r2SCAN+U predicts that Rh₃FeZn₂O₈ (space group R-3m, #166) has a bulk elastic modulus of 196 GPa.
r2SCAN+rVV10 predicts that BiY₈Sb₃Te₄ (space group R-3m, #166) has a bulk elastic modulus of 65 GPa.
r2SCAN gives CaFe2O4-type Ga₂CaO₄ a bulk elastic modulus of 190 GPa.
r2SCAN gives V₂TaAg₂S₆ (space group P-1, #2) a bulk elastic modulus of 57 GPa.
r2SCAN gives In₂IrHf₆ (space group P-62m, #189) a bulk elastic modulus of 123 GPa.
r2SCAN predicts that ZrHfAsP (space group P6₃mc, #186) has a bulk elastic modulus of 140 GPa.
r2SCAN predicts that In₄CuSc₅ (space group P4/mmm, #123) has a bulk elastic modulus of 76 GPa.
r2SCAN+rVV10 predicts that HgCuSI (space group Pna2₁, #33) has a bulk elastic modulus of 40 GPa.
r2SCAN predicts that AlIn₅Sr₆ (space group Cmmm, #65) has a bulk elastic modulus of 31 GPa.
r2SCAN gives Ba2Pd2Ge (space group Fdd2) a bulk elastic modulus of 48 GPa.
r2SCAN predicts that Zn₆MgCa₂ (space group P-3m1, #164) has a bulk elastic modulus of 52 GPa.
r2SCAN+rVV10 gives Sr2RhN (space group P4/mmm) a bulk elastic modulus of 62 GPa.